DFT-r2SCAN run on Ti2PtPdSi4 (space group Pm), at 7.5 GPa finished: maximum first-shell Pd–neighbour separation r_max = 2.700 Å, relative change in volume ΔV/V_0 = -4.493 %
DFT-PBEsol run on PdNiSi2 (space group Pmc2_1), +1% uniaxial strain along [001] finished: maximum first-shell Pd–neighbour separation r_max = 2.811 Å, mean ε_trans = -0.326 %
DFT-PBE run on PtPdSi2 (space group Pmc2_1), +2.4% biaxial strain in the (010) plane finished: maximum first-shell Pd–neighbour separation r_max = 2.947 Å, relative change in the (010) interplanar spacing = -2.304 %
DFT-PBE run on RuPdGe2 (space group P2_1), -2.4% biaxial strain in the (001) plane finished: maximum first-shell Pd–neighbour separation r_max = 3.094 Å, relative change in the (001) interplanar spacing = 4.350 %
DFT-r2SCAN run on Ni2PdIn3 (space group Cmmm), +1% biaxial strain in the (001) plane finished: maximum first-shell Pd–neighbour separation r_max = 2.754 Å, relative change in the (001) interplanar spacing = -0.617 %
DFT-PBE run on Pd3Zn3Al2 (space group Pmm2), at 6 GPa finished: maximum first-shell Pd–neighbour separation r_max = 2.826 Å, relative change in volume ΔV/V_0 = -4.289 %
DFT-PBE run on PtPdAuIn (space group Pmm2), -1% biaxial strain in the (001) plane finished: maximum first-shell Pd–neighbour separation r_max = 3.051 Å, relative change in the (001) interplanar spacing = 1.174 %
DFT-PBEsol run on PtPdTe4 (space group C2/m), +0.8% biaxial strain in the (001) plane finished: maximum first-shell Pd–neighbour separation r_max = 2.711 Å, relative change in the (001) interplanar spacing = -0.796 %
DFT-PBEsol run on Pt3PdSi2 (space group Amm2), +2% biaxial strain in the (010) plane finished: maximum first-shell Pd–neighbour separation r_max = 2.896 Å, relative change in the (010) interplanar spacing = -2.798 %
DFT-PBEsol run on PdPtGe (space group Amm2) finished: maximum first-shell Pd–neighbour separation r_max = 2.902 Å
DFT-PBE run on Pd3Nb2S8 (space group Pbam), -1.5% biaxial strain in the (001) plane finished: maximum first-shell Pd–neighbour separation r_max = 2.515 Å, relative change in the (001) interplanar spacing = 0.244 %
rev-vdW-DF2 run on PtPdSe2S2 (space group P21), +1.5% uniaxial strain along [100] finished: maximum first-shell Pd–neighbour separation r_max = 2.485 Å, mean ε_trans = -0.628 %
DFT-PBEsol run on Pt3PdSi4 (space group Pm), -1% biaxial strain in the (010) plane finished: maximum first-shell Pd–neighbour separation r_max = 2.878 Å, relative change in the (010) interplanar spacing = 1.308 %
DFT-r2SCAN run on Ti2V2Si3Pd (space group Pm), -1% uniaxial strain along [001] finished: maximum first-shell Pd–neighbour separation r_max = 2.949 Å, mean ε_trans = 0.337 %
DFT-r2SCAN run on PdNiGe2 (space group Pmn2_1), +2.25% biaxial strain in the (001) plane finished: maximum first-shell Pd–neighbour separation r_max = 2.972 Å, relative change in the (001) interplanar spacing = -2.522 %
DFT-r2SCAN run on Pd3IrPt2Ge3 (space group Pm), -3% biaxial strain in the (010) plane finished: maximum first-shell Pd–neighbour separation r_max = 3.150 Å, relative change in the (010) interplanar spacing = 4.306 %
DFT-PBEsol run on Fe2PtPd3Ni2 (space group Pmm2), +0.8% biaxial strain in the (001) plane finished: maximum first-shell Pd–neighbour separation r_max = 2.740 Å, relative change in the (001) interplanar spacing = -0.953 %